Relaxed structures from a DFT study of Be on Si's site at the 90° Shockley partial in Si (Fd-3m)

They can include metastable forms and reference structures, such as a clean host or a free molecule. Learned potentials proposed many of the starting structures, and made any amorphous part.

The defect in the dipole's cell (BeSi575, charge -2), relaxed in r2SCAN:
576
Lattice="18.8433 -18.9121 -0.0004 21.0148 18.9121 -0.0003 0 0 15.3992" pbc="T T T"
Si 23.082 -12.991 0.047
Si 18.667 -12.203 0.043
Si 25.254 -12.154 0.038
Si 11.929 -9.856 0.035
Si 18.64 -9.842 0
Si 14.167 -9.051 0.002
Si 9.705 -5.79 0.05
Si 30.715 5.78 0.046
Si 26.254 9.05 0.003
Si 21.785 9.851 -0.002
Si 28.493 9.853 0.035
Si 15.16 12.175 0.036
Si 21.75 12.212 0.041
Si 17.334 13.007 0.044
Si 21.005 -16.152 0.106
Si 16.545 -15.354 0.096
Si 16.452 -12.993 0.052
Si 7.474 -6.659 0.054
Si 9.695 -3.373 0.07
Si 31.769 -2.852 0.105
Si 5.064 -2.749 0.112
Si 35.348 2.75 0.111
Si 8.647 2.898 0.13
Si 30.711 3.366 0.064
Si 4.338 3.568 0.105
Si 32.943 6.656 0.053
Si 23.966 12.998 0.051
Si 17.231 15.36 0.101
Si 23.867 15.359 0.096
Si 19.409 16.163 0.104
Si 37.932 -0.392 0.198
Si 2.477 0.402 0.198
Si 4.736 -0.392 0.264
Si 35.67 0.392 0.261
Si 31.214 -0.591 0.446
Si 9.09 0.619 0.535
Be 29.084 -0.586 1.448
Si 11.361 0.628 1.425
Si 15.748 -0.396 1.69
Si 24.694 0.392 1.693
Si 26.378 -5.896 1.843
Si 26.507 -3.56 1.806
Si 13.151 -3.475 1.825
Si 19.911 -3.539 1.826
Si 15.452 -2.742 1.819
Si 22.147 -2.733 1.815
Si 28.681 -2.734 1.798
Si 22.429 -0.384 1.754
Si 18.011 0.393 1.752
Si 18.29 2.743 1.814
Si 24.984 2.739 1.819
Si 11.776 2.911 1.785
Si 20.527 3.547 1.825
Si 27.288 3.462 1.83
Si 13.991 3.597 1.802
Si 14.053 5.936 1.842
Si 15.293 -9.844 1.931
Si 21.95 -9.842 1.919
Si 28.52 -9.793 1.864
Si 17.524 -9.057 1.919
Si 24.144 -9.029 1.908
Si 30.729 -6.779 1.858
Si 17.563 -6.693 1.876
Si 24.178 -6.684 1.866
Si 13.085 -5.856 1.881
Si 19.796 -5.899 1.867
Si 27.338 5.843 1.882
Si 20.633 5.907 1.865
Si 16.259 6.705 1.864
Si 22.867 6.697 1.875
Si 9.685 6.803 1.861
Si 16.278 9.05 1.905
Si 22.897 9.061 1.918
Si 11.903 9.818 1.864
Si 25.13 9.845 1.931
Si 18.475 9.856 1.916
Si 17.69 -16.144 2.028
Si 19.887 -15.351 2.023
Si 13.084 -13.031 1.984
Si 19.785 -12.994 1.974
Si 15.31 -12.217 1.97
Si 21.982 -12.197 1.965
Si 10.812 -9.031 1.961
Si 10.827 -6.625 1.962
Si 32.906 -5.963 1.962
Si 6.317 -5.888 1.985
Si 32.835 -3.63 2.021
Si 6.243 -3.515 2.024
Si 34.97 -2.752 2.034
Si 8.465 -2.65 2.032
Si 31.938 2.634 2.02
Si 5.437 2.769 2.04
Si 34.159 3.505 2.022
Si 7.566 3.662 2.042
Si 7.507 5.994 1.969
Si 29.594 6.618 1.959
Si 29.608 9.024 1.96
Si 18.435 12.211 1.962
Si 25.104 12.217 1.97
Si 20.634 13.004 1.972
Si 20.528 15.361 2.02
Si 22.726 16.152 2.028
Si 1.405 -0.4 2.116
Si 39.01 0.408 2.114
Si 34.573 -0.408 2.203
Si 5.804 0.421 2.213
Si 32.268 0.285 2.321
Si 8.085 -0.311 2.394
Si 28.076 0.27 3.307
Si 12.376 -0.305 3.42
Si 25.785 -0.38 3.6
Si 14.671 0.405 3.59
Si 29.625 -3.739 3.7
Si 16.557 -3.539 3.75
Si 23.223 -3.522 3.742
Si 18.82 -2.751 3.747
Si 25.444 -2.727 3.704
Si 12.026 -2.647 3.741
Si 19.089 -0.399 3.684
Si 21.345 0.405 3.683
Si 14.999 2.749 3.718
Si 21.615 2.757 3.747
Si 17.222 3.539 3.742
Si 23.879 3.542 3.748
Si 10.773 3.76 3.736
Si 18.639 -9.843 3.849
Si 25.227 -9.821 3.837
Si 20.854 -9.046 3.838
Si 27.422 -9.042 3.792
Si 14.199 -6.67 3.81
Si 20.891 -6.687 3.796
Si 27.427 -6.723 3.768
Si 29.643 -6.04 3.775
Si 16.454 -5.903 3.796
Si 23.105 -5.879 3.784
Si 28.378 2.605 3.757
Si 17.324 5.896 3.784
Si 23.973 5.905 3.796
Si 10.779 6.065 3.773
Si 12.998 6.744 3.771
Si 19.54 6.699 3.794
Si 26.229 6.671 3.809
Si 12.999 9.064 3.79
Si 19.569 9.058 3.836
Si 15.196 9.842 3.834
Si 21.785 9.851 3.848
Si 16.547 -15.354 3.945
Si 16.452 -12.994 3.9
Si 23.082 -12.991 3.896
Si 18.667 -12.204 3.892
Si 25.254 -12.155 3.888
Si 11.927 -9.857 3.884
Si 14.166 -9.052 3.851
Si 7.474 -6.659 3.904
Si 9.705 -5.79 3.899
Si 9.696 -3.373 3.92
Si 30.703 3.36 3.909
Si 30.711 5.777 3.896
Si 32.941 6.655 3.902
Si 26.254 9.052 3.852
Si 28.494 9.853 3.884
Si 15.16 12.177 3.879
Si 21.75 12.212 3.89
Si 17.335 13.007 3.892
Si 23.966 12.998 3.9
Si 17.232 15.36 3.945
Si 23.867 15.358 3.945
Si 21.005 -16.152 3.955
Si 31.752 -2.884 3.967
Si 5.064 -2.749 3.962
Si 37.932 -0.392 4.043
Si 2.478 0.402 4.047
Si 35.35 2.752 3.956
Si 8.647 2.898 3.98
Si 4.338 3.568 3.954
Si 19.41 16.163 3.952
Si 4.736 -0.392 4.114
Si 35.669 0.396 4.097
Si 31.294 -0.603 4.349
Si 9.09 0.619 4.384
Si 29.02 -0.597 5.235
Si 11.361 0.628 5.274
Si 15.747 -0.396 5.54
Si 24.681 0.399 5.534
Si 26.442 -3.575 5.643
Si 28.657 -2.887 5.619
Si 22.42 -0.382 5.606
Si 18.01 0.393 5.602
Si 11.776 2.911 5.634
Si 28.52 -9.793 5.714
Si 30.734 -6.783 5.707
Si 17.563 -6.692 5.726
Si 24.17 -6.688 5.714
Si 13.085 -5.856 5.73
Si 19.796 -5.899 5.716
Si 26.374 -5.914 5.689
Si 13.151 -3.475 5.674
Si 19.91 -3.539 5.676
Si 15.452 -2.742 5.668
Si 22.147 -2.733 5.662
Si 18.289 2.743 5.664
Si 24.979 2.746 5.67
Si 20.526 3.548 5.675
Si 27.279 3.485 5.67
Si 13.991 3.597 5.652
Si 14.053 5.936 5.691
Si 20.632 5.908 5.715
Si 27.334 5.861 5.736
Si 16.259 6.706 5.713
Si 22.866 6.698 5.725
Si 9.686 6.803 5.71
Si 11.905 9.813 5.716
Si 13.087 -13.023 5.832
Si 19.785 -12.994 5.823
Si 15.313 -12.214 5.819
Si 21.982 -12.197 5.815
Si 15.294 -9.842 5.781
Si 21.949 -9.842 5.768
Si 17.525 -9.056 5.768
Si 10.812 -9.029 5.81
Si 24.144 -9.032 5.757
Si 10.827 -6.624 5.812
Si 32.912 -5.974 5.812
Si 6.317 -5.888 5.834
Si 7.508 5.994 5.819
Si 29.594 6.622 5.808
Si 29.608 9.027 5.81
Si 16.278 9.051 5.753
Si 22.897 9.062 5.768
Si 25.13 9.846 5.781
Si 18.475 9.856 5.766
Si 18.435 12.211 5.81
Si 25.104 12.217 5.819
Si 20.635 13.004 5.821
Si 17.691 -16.144 5.877
Si 19.889 -15.351 5.872
Si 32.846 -3.641 5.875
Si 6.244 -3.515 5.873
Si 34.979 -2.757 5.883
Si 8.465 -2.649 5.881
Si 31.948 2.652 5.868
Si 5.438 2.769 5.89
Si 34.17 3.516 5.869
Si 7.567 3.662 5.892
Si 20.528 15.361 5.869
Si 22.727 16.153 5.877
Si 1.406 -0.399 5.965
Si 39.011 0.408 5.96
Si 34.605 -0.41 6.05
Si 5.806 0.422 6.062
Si 8.086 -0.311 6.243
Si 32.318 0.31 6.212
Si 12.375 -0.305 7.27
Si 28.057 0.303 7.26
Si 25.758 -0.391 7.44
Si 14.669 0.405 7.44
Si 19.085 -0.399 7.536
Si 21.341 0.407 7.536
Si 27.424 -9.042 7.641
Si 20.889 -6.687 7.646
Si 27.426 -6.721 7.619
Si 29.645 -6.042 7.621
Si 16.454 -5.903 7.646
Si 23.104 -5.882 7.635
Si 29.644 -3.736 7.577
Si 16.557 -3.539 7.6
Si 23.212 -3.525 7.593
Si 18.819 -2.751 7.597
Si 25.435 -2.736 7.565
Si 12.026 -2.647 7.591
Si 28.392 2.649 7.59
Si 14.998 2.749 7.568
Si 21.612 2.759 7.598
Si 17.221 3.539 7.592
Si 23.876 3.545 7.599
Si 10.773 3.76 7.586
Si 17.324 5.896 7.633
Si 23.971 5.909 7.647
Si 10.779 6.065 7.624
Si 12.999 6.742 7.622
Si 19.54 6.699 7.644
Si 13 9.062 7.642
Si 23.083 -12.99 7.746
Si 18.669 -12.203 7.742
Si 25.255 -12.154 7.737
Si 11.928 -9.854 7.734
Si 18.639 -9.842 7.699
Si 25.227 -9.82 7.687
Si 14.167 -9.051 7.701
Si 20.854 -9.047 7.688
Si 14.2 -6.669 7.66
Si 9.705 -5.789 7.749
Si 30.715 5.789 7.746
Si 26.225 6.679 7.663
Si 19.569 9.058 7.685
Si 26.252 9.058 7.705
Si 15.197 9.839 7.684
Si 21.785 9.851 7.697
Si 28.493 9.855 7.734
Si 15.164 12.173 7.732
Si 21.751 12.212 7.74
Si 17.338 13.005 7.743
Si 23.966 12.999 7.749
Si 21.007 -16.151 7.805
Si 16.55 -15.352 7.794
Si 16.453 -12.992 7.75
Si 7.474 -6.658 7.754
Si 9.696 -3.373 7.77
Si 31.775 -2.884 7.82
Si 5.065 -2.748 7.811
Si 35.352 2.755 7.806
Si 8.647 2.898 7.83
Si 30.725 3.372 7.763
Si 4.339 3.569 7.804
Si 32.945 6.659 7.752
Si 17.236 15.358 7.798
Si 23.868 15.359 7.794
Si 19.414 16.162 7.802
Si 37.939 -0.392 7.891
Si 2.482 0.403 7.895
Si 4.739 -0.392 7.962
Si 35.678 0.399 7.952
Si 31.33 -0.605 8.22
Si 9.089 0.619 8.235
Si 29.062 -0.612 9.126
Si 11.36 0.628 9.124
Si 15.745 -0.396 9.39
Si 24.689 0.401 9.397
Si 26.375 -5.916 9.543
Si 26.438 -3.577 9.504
Si 13.151 -3.475 9.524
Si 19.909 -3.539 9.527
Si 28.655 -2.896 9.488
Si 15.452 -2.742 9.519
Si 22.146 -2.734 9.517
Si 22.423 -0.383 9.455
Si 18.007 0.394 9.453
Si 18.287 2.744 9.514
Si 24.977 2.749 9.52
Si 11.776 2.91 9.485
Si 20.524 3.548 9.526
Si 27.28 3.477 9.528
Si 13.992 3.596 9.502
Si 14.053 5.934 9.542
Si 15.294 -9.841 9.631
Si 21.949 -9.842 9.618
Si 28.52 -9.792 9.565
Si 17.526 -9.055 9.619
Si 24.145 -9.032 9.608
Si 30.734 -6.779 9.56
Si 17.563 -6.691 9.576
Si 24.169 -6.688 9.566
Si 13.085 -5.856 9.58
Si 19.796 -5.899 9.567
Si 20.631 5.909 9.565
Si 27.337 5.859 9.581
Si 16.26 6.704 9.563
Si 22.865 6.699 9.576
Si 9.686 6.803 9.561
Si 16.28 9.048 9.603
Si 22.896 9.063 9.618
Si 11.904 9.816 9.564
Si 18.477 9.855 9.616
Si 25.128 9.851 9.632
Si 17.693 -16.142 9.726
Si 19.89 -15.35 9.721
Si 13.088 -13.021 9.684
Si 19.786 -12.993 9.673
Si 15.315 -12.212 9.67
Si 21.983 -12.197 9.665
Si 10.813 -9.029 9.661
Si 10.827 -6.623 9.662
Si 32.915 -5.976 9.663
Si 6.316 -5.887 9.684
Si 32.851 -3.644 9.737
Si 6.243 -3.514 9.723
Si 34.983 -2.757 9.734
Si 8.465 -2.649 9.732
Si 31.954 2.652 9.726
Si 5.438 2.769 9.74
Si 34.175 3.518 9.72
Si 7.566 3.663 9.743
Si 7.508 5.995 9.669
Si 29.596 6.623 9.661
Si 29.608 9.029 9.66
Si 18.438 12.21 9.661
Si 25.103 12.221 9.67
Si 20.636 13.004 9.671
Si 20.531 15.36 9.719
Si 22.729 16.152 9.726
Si 1.41 -0.399 9.812
Si 39.018 0.41 9.807
Si 34.617 -0.409 9.904
Si 5.804 0.422 9.913
Si 8.085 -0.311 10.094
Si 32.334 0.313 10.087
Si 12.375 -0.305 11.12
Si 28.07 0.302 11.139
Si 25.766 -0.39 11.301
Si 14.669 0.405 11.291
Si 29.647 -3.734 11.449
Si 23.214 -3.524 11.447
Si 18.82 -2.75 11.449
Si 25.439 -2.735 11.428
Si 12.026 -2.647 11.441
Si 19.087 -0.398 11.383
Si 21.344 0.406 11.387
Si 28.397 2.649 11.447
Si 14.999 2.749 11.419
Si 21.613 2.758 11.446
Si 17.222 3.539 11.443
Si 10.773 3.76 11.435
Si 18.64 -9.841 11.549
Si 25.228 -9.819 11.538
Si 20.855 -9.046 11.539
Si 27.423 -9.04 11.493
Si 14.2 -6.669 11.51
Si 20.891 -6.687 11.497
Si 27.427 -6.719 11.476
Si 29.646 -6.04 11.476
Si 16.455 -5.902 11.496
Si 23.105 -5.881 11.487
Si 16.557 -3.539 11.45
Si 23.876 3.542 11.454
Si 17.324 5.896 11.484
Si 23.972 5.907 11.495
Si 10.779 6.065 11.473
Si 12.998 6.743 11.471
Si 19.539 6.699 11.495
Si 26.226 6.676 11.511
Si 13 9.064 11.492
Si 19.569 9.059 11.537
Si 15.198 9.836 11.533
Si 21.785 9.852 11.548
Si 16.551 -15.351 11.644
Si 16.455 -12.991 11.601
Si 23.083 -12.99 11.597
Si 18.669 -12.202 11.592
Si 25.255 -12.154 11.588
Si 11.929 -9.854 11.585
Si 14.168 -9.051 11.552
Si 7.473 -6.658 11.604
Si 9.705 -5.789 11.599
Si 9.695 -3.373 11.62
Si 30.729 3.371 11.621
Si 30.716 5.788 11.599
Si 32.946 6.659 11.604
Si 26.253 9.056 11.55
Si 28.493 9.855 11.585
Si 15.165 12.169 11.583
Si 21.75 12.212 11.591
Si 17.339 13.003 11.592
Si 23.966 13 11.602
Si 17.238 15.356 11.65
Si 23.867 15.36 11.646
Si 21.005 -16.151 11.655
Si 31.778 -2.879 11.676
Si 5.064 -2.748 11.662
Si 37.949 -0.391 11.736
Si 2.477 0.402 11.747
Si 35.355 2.755 11.658
Si 8.647 2.898 11.68
Si 4.338 3.569 11.654
Si 19.415 16.162 11.651
Si 4.735 -0.392 11.814
Si 35.696 0.401 11.8
Si 31.332 -0.6 12.085
Si 9.09 0.619 12.085
Si 29.071 -0.589 13.021
Si 11.36 0.628 12.975
Si 15.747 -0.396 13.24
Si 22.43 -0.384 13.302
Si 18.01 0.393 13.302
Si 24.698 0.395 13.263
Si 11.776 2.911 13.334
Si 28.52 -9.792 13.416
Si 30.732 -6.778 13.416
Si 17.564 -6.691 13.426
Si 24.173 -6.684 13.418
Si 13.085 -5.856 13.43
Si 19.797 -5.898 13.418
Si 26.378 -5.907 13.398
Si 26.45 -3.566 13.367
Si 13.151 -3.475 13.374
Si 19.912 -3.539 13.377
Si 28.668 -2.88 13.359
Si 15.452 -2.742 13.368
Si 22.15 -2.733 13.371
Si 18.289 2.743 13.364
Si 24.983 2.743 13.369
Si 20.526 3.547 13.376
Si 27.282 3.474 13.387
Si 13.991 3.597 13.352
Si 14.053 5.936 13.391
Si 20.632 5.908 13.415
Si 27.336 5.855 13.428
Si 16.259 6.705 13.414
Si 22.866 6.698 13.426
Si 9.685 6.803 13.41
Si 11.903 9.818 13.414
Si 13.089 -13.024 13.534
Si 19.785 -12.994 13.524
Si 15.315 -12.212 13.52
Si 21.982 -12.196 13.515
Si 15.295 -9.841 13.481
Si 21.95 -9.841 13.469
Si 17.526 -9.055 13.469
Si 10.813 -9.029 13.511
Si 24.145 -9.029 13.458
Si 10.827 -6.624 13.512
Si 32.915 -5.979 13.51
Si 6.317 -5.888 13.535
Si 7.507 5.995 13.519
Si 29.594 6.623 13.512
Si 29.608 9.027 13.51
Si 16.278 9.05 13.456
Si 22.897 9.062 13.468
Si 25.13 9.845 13.482
Si 18.475 9.856 13.467
Si 18.435 12.211 13.513
Si 25.104 12.217 13.52
Si 20.634 13.005 13.522
Si 17.689 -16.144 13.578
Si 19.887 -15.35 13.572
Si 32.85 -3.651 13.59
Si 6.243 -3.515 13.573
Si 34.979 -2.757 13.58
Si 8.464 -2.649 13.582
Si 31.956 2.64 13.582
Si 5.437 2.769 13.59
Si 34.171 3.515 13.57
Si 7.566 3.663 13.592
Si 20.528 15.361 13.571
Si 22.726 16.153 13.578
Si 1.404 -0.399 13.666
Si 34.624 -0.407 13.739
Si 39.008 0.407 13.665
Si 5.803 0.422 13.763
Si 8.084 -0.311 13.944
Si 32.353 0.302 13.951
Si 12.376 -0.305 14.969
Si 28.149 0.26 15.093
Si 14.67 0.405 15.14
Si 19.091 -0.399 15.232
Si 25.816 -0.37 15.154
Si 21.348 0.404 15.234
Si 27.422 -9.04 15.342
Si 20.894 -6.685 15.347
Si 27.429 -6.721 15.326
Si 29.641 -6.023 15.324
Si 16.455 -5.902 15.346
Si 23.108 -5.875 15.338
Si 29.639 -3.72 15.333
Si 16.558 -3.539 15.299
Si 23.231 -3.518 15.298
Si 18.82 -2.751 15.297
Si 25.452 -2.716 15.29
Si 12.026 -2.647 15.291
Si 28.39 2.617 15.289
Si 14.999 2.749 15.268
Si 21.617 2.757 15.296
Si 17.222 3.539 15.292
Si 23.88 3.54 15.302
Si 10.773 3.76 15.285
Si 17.324 5.896 15.334
Si 23.974 5.904 15.345
Si 10.779 6.065 15.323
Si 12.998 6.743 15.321
Si 19.54 6.699 15.345
Si 12.999 9.064 15.341
Si 25.227 -9.82 15.388
Si 20.855 -9.045 15.389
Si 14.2 -6.67 15.36
Si 26.23 6.669 15.362
Si 19.569 9.058 15.386
Si 15.196 9.841 15.385
